First-principles data

## SiO2(101) (α-cristobalite) with a surface hydroxyl density of 4.9 nm⁻² in the form of single silanols, etch step (*O)2(*S)SiF + HF(g) + H2O(g) → (*O)(*S)SiF2 + *OH + H2O(g) (HF breaking the Si-O back bond, with H2O as the proton's relay; S in place of one of the site's O neighbours), 1.63 nm² cell
r2SCAN+rVV10 results
length of the new Si-F bond in the product: 1.59 Å
length of the new O-H bond in the product: 0.96 Å

## clean TiN(100), reaction MoF6 → MoF5* + F* (dissociative adsorption), 1.16 nm² cell
RPBE//r2SCAN+rVV10 results
remark: r2SCAN+rVV10 missed its lab check on barriers; a higher saddle may lie on the way; a structure isn't fully relaxed; its electronic state is in doubt; the path was followed in a higher electronic state
activation barrier (from the adsorbed state): 0.83 eV
transition-state energy (relative to the separated reactants): -2.13 eV
reverse barrier: 2.37 eV

## Al4W in Cm, no. 8, r2SCAN structure, axes c < a < b
PBEsol results
product ρλ of resistivity and mean free path (constant mean free path, from the conductivity's mean over directions): 34.3 ×10⁻¹⁶ Ω m²

## a free-standing (110) film of 8 cation layers cut from polar orthorhombic (Pca21) ZrO2, polar axis c, at +3% biaxial strain, bare
r2SCAN+rVV10 results
remark: not checked against measurements; the k-mesh can miss a band edge
ionisation energy (mean of both faces): 6.11 eV
electron affinity (mean of both faces): 1.96 eV
calculated band gap (counting any surface states): 4.15 eV